Simulation summary

At the optB88-vdW//r²SCAN+rVV10 level, the reaction O-H* + MoO2Cl2 → O-MoO2Cl* + HCl at a full inhibitor layer of (dimethylamino)trimethylsilane (bound by SiMe3(NMe2) + H* → SiC3H9* + C2H7N; 3.1 per nm²), less one molecule per cell, on m-HfO2(-111) with surface hydroxyls present as bridging OH (2.3 nm⁻²) and terminal OH (2.3 nm⁻²) (1.31 nm² supercell) (remark: not checked against measurements; a lower path may exist; the reference layer relaxed to a lower form; the top may be a constrained point on the way into the layer) shows a transition-state energy (relative to the separated reactants) of -0.31 eV and a shift of the transition-state energy by the inhibitor (inhibited less uninhibited surface, each at its best site) of 1.37 eV.

At the transition-state theory on optB88-vdW//r²SCAN+rVV10 level, the reaction Mo(CO)6 → Mo(CO)5* + CO* at a full inhibitor layer of 2,2,6,6-tetramethyl-3,5-heptanedione (enol) (bound by Hthd → C11H19O2* + ½ H2; 1.7 per nm²) on TiN(100) (clean surface) (at a gas pressure of 10 Pa, in a 1.78 nm² simulation cell) (remark: not checked against measurements; an unconfirmed saddle; with estimated vibrations) shows a log10 of the reverse rate constant in s⁻¹ (250 °C) of 10.3.

According to ωB97M-V//r²SCAN+rVV10, the reaction O-[C3H9Si]* + Cu(dmap)2 → O-Cu(dmap)* + [C3H9Si]dmap (Cu(dmap)2 = bis(1-dimethylamino-2-propoxo)copper) at a full inhibitor layer of (dimethylamino)trimethylsilane (bound by SiMe3(NMe2) + H* → SiC3H9* + C2H7N; 2.8 per nm²), less one molecule per cell, on amorphous SiO2 with 4.1 OH per nm² (1.45 nm² cell) (remark: not checked against measurements; one patch of a glass that a learned potential made; the slab has a lower form) has a reaction energy (from the separated reactants to the adsorbed products) of 0.01 eV and a reaction energy (from the separated reactants to the separated products) of 0.69 eV.